DFT results

According to r2SCAN meta-GGA, Al2AuZr2 (C2/m) has a lightness (L*) of 75, an a* of 3, a CIELAB yellow-blue coordinate b* of 3 and a colour coordinate C* (CIELAB) of 5.

According to r2SCAN meta-GGA, Ga3PtSr (I4mm) has a lightness (L*) of 87, an a* of -2, a CIELAB yellow-blue coordinate b* of 9 and a colour coordinate C* (CIELAB) of 9.

According to r2SCAN meta-GGA, Ca3Ga2Ge4 (C2/m) has a lightness (L*) of 77, an a* of 0.00, a CIELAB yellow-blue coordinate b* of -2 and a colour coordinate C* (CIELAB) of 2.

According to r2SCAN meta-GGA, tantalum diantimonide (C2/m) has a lightness (L*) of 75, an a* of 1, a CIELAB yellow-blue coordinate b* of -1 and a colour coordinate C* (CIELAB) of 2.

At the r2SCAN meta-GGA level, Al3OsSc3Si2 (P-62m) shows a lightness (L*) of 75, an a* of 7, a CIELAB yellow-blue coordinate b* of -6 and a colour coordinate C* (CIELAB) of 9.

According to r2SCAN meta-GGA, Ca2MgPt2 (Immm) has a lightness (L*) of 73, an a* of 9, a CIELAB yellow-blue coordinate b* of 8 and a colour coordinate C* (CIELAB) of 13.

According to r2SCAN meta-GGA, Ba2Pt4Sb3Sn (P-4m2) has a lightness (L*) of 76, an a* of 1, a CIELAB yellow-blue coordinate b* of 13 and a colour coordinate C* (CIELAB) of 14.

According to r2SCAN meta-GGA, MnCo4In (F-43m) has a lightness (L*) of 81, an a* of 3, a CIELAB yellow-blue coordinate b* of 3 and a colour coordinate C* (CIELAB) of 4.

At the r2SCAN meta-GGA level, La2Zn3Al5 (P-4m2) shows a lightness (L*) of 83, an a* of -1, a CIELAB yellow-blue coordinate b* of 4 and a colour coordinate C* (CIELAB) of 4.

At the r2SCAN meta-GGA level, Pd9Sb2Te (P4/mmm) shows a lightness (L*) of 83, an a* of 1, a CIELAB yellow-blue coordinate b* of 2 and a colour coordinate C* (CIELAB) of 2.

According to r2SCAN meta-GGA, MgSc4Zn3 (P4/mmm) has a lightness (L*) of 78, an a* of 0.00, a CIELAB yellow-blue coordinate b* of 5 and a colour coordinate C* (CIELAB) of 5.

At the r2SCAN meta-GGA level, YPdSn2 (P4/nmm) shows a lightness (L*) of 86, an a* of -2, a CIELAB yellow-blue coordinate b* of 19 and a colour coordinate C* (CIELAB) of 19.

At the r2SCAN meta-GGA level, CaMg3Zn (P21/m) shows a lightness (L*) of 90, an a* of 0.00, a CIELAB yellow-blue coordinate b* of 1 and a colour coordinate C* (CIELAB) of 1.

At the r2SCAN meta-GGA level, AuNi4Tm (F-43m) shows a lightness (L*) of 85, an a* of -1, a CIELAB yellow-blue coordinate b* of 6 and a colour coordinate C* (CIELAB) of 6.

At the r2SCAN meta-GGA level, B2CaLaPd2Pt6 (P6/mmm) shows a lightness (L*) of 80, an a* of 0.00, a CIELAB yellow-blue coordinate b* of 2 and a colour coordinate C* (CIELAB) of 2.

At the r2SCAN meta-GGA level, Sc6Pd5Si (Cmmm) shows a lightness (L*) of 69, an a* of 9, a CIELAB yellow-blue coordinate b* of 18 and a colour coordinate C* (CIELAB) of 20.